Simulation summary

HfSiO4 (space group I41/amd), F_O–V_O center, charge -2, spin 1/2, about Cs symmetry, nucleus: Si with 2 O at 1.75 Å and 1 Hf at 2.51 Å, 2.51 Å from the atom with the most spin by PBEsol on HSE06 geometries -> spin density integrated over the atom's Voronoi cell 0.233 electrons
α-quartz SiO2 (space group P3221), Mg_Si–Li_i center, lowest formation energy configuration for each q by HSEsol (remark: the spin is unsure; not checked against measurements) -> relaxation volume in charge state +1 with the Fermi level at the valence band maximum 19.8 Å^3, charge-state +1 relaxation volume, Fermi level pinned to the conduction band edge 36.5 Å^3
rutile SnO2, point defect Cr_Sn, charge 0, spin 1, about D2h symmetry, nucleus: Cr with 6 O at 1.93 to 1.96 Å, part of the defect and with the most spin by PBEsol on HSE06 geometries (remark: transition-metal guests' couplings missed their lab check; the orbital term is left out, and may be large) -> A_iso(⁵³Cr) 27.0 MHz, b(⁵³Cr) (hyperfine convention A∥ = a_iso + 2b) -8.92 MHz
Ge4Se3S (space group P-1), point defect Sn_Se, ordered compound, not a random alloy, Wyckoff site 2i, 3 × Ge at d_avg = 2.57 Å by HSE06 -> transition level ε(+4/+2) measured from the VBM 0.31 eV, transition level ε(+4/+2) measured down from the CBM 1.16 eV, transition level ε(+2/0) measured from the VBM 0.33 eV, transition level ε(+2/0) measured down from the CBM 1.14 eV
second transition state in the aqueous cleavage of the Si-N bond of Si(NH2)2(OH)-NH2 (a cluster model of silicon nitride) by two HF, 3 further explicit waters, etchant at 1 mol/L, its parts already together, associative path; at this point: H transfer by B3LYP-D4/C-PCM -> d(Si–N) for the bond to the leaving group 1.992 Å, imaginary frequency magnitude 55 1/cm
single Co adatom on Mo(110) with 0.25 ML Cu substituted into the top layer by transition-state theory on RPBE (remark: not checked against measurements; functionals disagree on its spin; the added element's arrangement is assumed; the prefactor is assumed, and may be tenfold off) -> per-path rate constant for adatom exchange with a surface atom at 25 °C 0.39 s⁻¹, per-path rate constant for adatom exchange with a surface atom at 100 °C 220 s⁻¹, per-path rate constant for adatom exchange with a surface atom at 250 °C 330000 s⁻¹, per-path rate constant for adatom exchange with a surface atom at 400 °C 2e+07 s⁻¹
In-Zn-O in the amorphous phase (In:Zn at. ratio 5:1), In atom (bonded to 5 O; to 6 O without the defect; 2.23 Å from the defect) at an O vacancy (charge +2; the missing O was bonded to 4 In; nearest metals In at 2.2 Å, In at 2.2 Å, In at 2.4 Å, In at 2.4 Å and In at 3.0 Å) by HSE06 on r2SCAN geometries (remark: such values missed their lab check, which had only other elements; a learned potential made the glass) -> ¹¹⁵In quadrupolar coupling constant C_Q -279 MHz
splitting of surface-bound SiCH2CHCH2 into surface-bound CH2CHCH2 and one silicon adatom on the cobalt/silicon-terminated (110) face of CoSi2 by optB88-vdW//rev-vdW-DF2 (remark: the same calculation in rev-vdW-DF2 missed its lab check) -> barrier height from the adsorbed reactant to the transition state 0.83 eV